r²SCAN+rVV10 gives Rb<sub>2</sub>CuCl<sub>4</sub> (Cmce, no. 64) a crystal density of 3.24 g cm⁻³, a formation energy with respect to competing phases of -4 meV per atom and an energy of cohesion of 3.27 eV per atom. r²SCAN gives perovskite SrCoO<sub>3</sub> a crystal density of 5.88 g cm⁻³, a formation energy with respect to competing phases of 95 meV per atom, an energy of cohesion of 4.95 eV per atom and an electronic DOS g(E<sub>F</sub>) of 0.52 per eV per atom. In experiments on it, the density is 5.605 g/cm³ (perovskite, from unit-cell volume). r²SCAN gives ordered Sr<sub>0.5</sub>Ca<sub>1.5</sub>Cu (Amm2, no. 38) a crystal density of 2.91 g cm⁻³, an energy of cohesion of 2.70 eV per atom and an electronic DOS g(E<sub>F</sub>) of 0.73 per eV per atom. r²SCAN predicts that Rb<sub>2</sub>O<sub>2</sub> (P-62m, no. 189) has a crystal density of 4.02 g cm⁻³, a formation energy with respect to competing phases of 33 meV per atom and an energy of cohesion of 2.89 eV per atom. In the lab, Rb2O2 (Immm) shows a density of 3.8 g/cm³. r²SCAN predicts that Li<sub>4</sub>Rh<sub>9</sub>Zn<sub>3</sub>Ga<sub>2</sub> (P-3m1, no. 164) has a crystal density of 9.24 g cm⁻³, a formation energy with respect to competing phases of 46 meV per atom, an energy of cohesion of 4.01 eV per atom and an electronic DOS g(E<sub>F</sub>) of 0.75 per eV per atom. r²SCAN+rVV10 predicts that Ba<sub>4</sub>Sb<sub>2</sub>O (I4mm, no. 107) has a crystal density of 5.33 g cm⁻³, a formation energy with respect to competing phases of -66 meV per atom and an energy of cohesion of 4.29 eV per atom. r²SCAN+U gives MgCoFeO<sub>4</sub> (Imma, no. 74) a crystal density of 4.66 g cm⁻³ and a formation energy with respect to competing phases of 76 meV per atom. r²SCAN gives NaHfI<sub>5</sub> (P-1, no. 2) a crystal density of 4.75 g cm⁻³, a formation energy with respect to competing phases of 8 meV per atom and an energy of cohesion of 3.13 eV per atom.